{"formula": "Cu3TaSe2S2", "sg": "P-4m2", "xc": "PBE", "volumetric mass density [g/cm³]": 5.49, "energy above the convex hull of competing phases [meV per atom]": -1, "crystal binding energy relative to isolated atoms [eV per atom]": 4.33}